Computed values

Compound; Symmetry; Method; Result
NaV(AsO4)(CO3); P21; r2SCAN+U; magnetisation 0.076 T
Fe4Ni15Ge; P4/mmm; r2SCAN; "magnetisation 1.19 T; spin polarisation at Fermi level -52 %"
CsZnNpTe3; Cmcm; r2SCAN+rVV10; magnetisation 0.21 T
K2PuSbTe4; P2/m; r2SCAN+rVV10; magnetisation 0.20 T
K4PaO5; P-1; r2SCAN; magnetisation 0.063 T
Cs3Eu2I2Br5; I4/mmm; r2SCAN+rVV10; magnetisation 0.31 T
SrRh2F11; I4/mcm; r2SCAN; magnetisation 0.16 T
Na2MnNpCl8; P2/m; r2SCAN+U; magnetisation 0.29 T
kappa-Co3AlC; Pm-3m; r2SCAN; "magnetisation 0.65 T; spin polarisation at Fermi level -5 %"
BaLaAu2Sn2; P-3m1; r2SCAN; "magnetisation 0.039 T; spin polarisation at Fermi level -39 %"
Mn2Bi3; R-3c; r2SCAN; "magnetisation 0.62 T; spin polarisation at Fermi level -24 %"
Tl3Pu2TiTe6; C2/m; r2SCAN+rVV10; magnetisation 0.32 T